Simulation summary

Formula; Space group; Method; Result
CsKSnO3; Cmcm; r2SCAN shifted to the HSE06 gap; "refractive index extrapolated to infinite wavelength 1.75; optical dielectric constant 3.06; index of refraction n for 589 nm light 1.78; long-wavelength birefringence 0.049; birefringence Δn at 589 nm 0.054; Abbe number 33"
Ag5BiF8; I-4m2; r2SCAN shifted to the HSE06 gap; "refractive index extrapolated to infinite wavelength 1.86; optical dielectric constant 3.47; index of refraction n for 589 nm light 1.92; long-wavelength birefringence 0.028; birefringence Δn at 589 nm 0.035; Abbe number 19"
MgPtF6; No. 148; r2SCAN shifted to the HSE06 gap; "refractive index extrapolated to infinite wavelength 1.63; optical dielectric constant 2.65; index of refraction n for 589 nm light 1.65; long-wavelength birefringence 0.012; birefringence Δn at 589 nm 0.014; Abbe number 44"
La2ScVO6; No. 14; r2SCAN+U shifted to the HSE06 gap; "refractive index extrapolated to infinite wavelength 2.10; optical dielectric constant 4.41; index of refraction n for 589 nm light 2.15; long-wavelength birefringence 0.058; birefringence Δn at 589 nm 0.064; Abbe number 32"
ZnSnTeO6; No. 163; r2SCAN shifted to the HSE06 gap; "refractive index extrapolated to infinite wavelength 1.94; optical dielectric constant 3.77; index of refraction n for 589 nm light 1.98; long-wavelength birefringence 0.069; birefringence Δn at 589 nm 0.065; Abbe number 33"
Cs3SrMn2Br9; No. 164; r2SCAN+U+rVV10 shifted to the HSE06 gap; "refractive index extrapolated to infinite wavelength 1.81; optical dielectric constant 3.28; index of refraction n for 589 nm light 1.85; long-wavelength birefringence 0.000; birefringence Δn at 589 nm 0.000; Abbe number 30"
InVBr3; No. 62; r2SCAN+U+rVV10 shifted to the HSE06 gap; "refractive index extrapolated to infinite wavelength 2.23; optical dielectric constant 4.98; index of refraction n for 589 nm light 2.37; long-wavelength birefringence 0.056; birefringence Δn at 589 nm 0.122; optical absorption edge at 1 μm⁻¹ (direct transitions only) 2.46 eV"
Rb2Bi2(SeO3)3F2; Cm; r2SCAN shifted to the HSE06 gap; "refractive index extrapolated to infinite wavelength 1.90; optical dielectric constant 3.62; index of refraction n for 589 nm light 1.95; long-wavelength birefringence 0.086; birefringence Δn at 589 nm 0.094; Abbe number 28"